Computed values

1. trigonal VSn4S5Se5 [P3m1], neutral Li in an interstitial position (Li_i), simulation box of 45 atoms: HSE06+D3(BJ) average DOS within approximately ±0.4 eV of the Fermi level 0.143 states/eV per atom, spin polarization near EF 30.93 %
2. rhombohedral TaWS2Se2 [R3m], substitutional As impurity at the S site (As_S) (next to 3 W), 5.56% As-doped: r2SCAN+D3(BJ) (remark: doubtful: the cells may differ in a second way, such as a distortion that only some of them made, so their differences needn't come from the stated change) average DOS within approximately ±0.4 eV of the Fermi level 0.366 states/eV per atom
3. cubic Li8Rh4AlGa3 [P-43m], substitutional Cd impurity at the Ga site (Cd_Ga), sublattice concentration 1/6: r²SCAN average DOS within approximately ±0.4 eV of the Fermi level 0.311 states/eV per atom
4. tetragonal ZrSe [P4/nmm]: r²SCAN average DOS within approximately ±0.4 eV of the Fermi level 0.559 states/eV per atom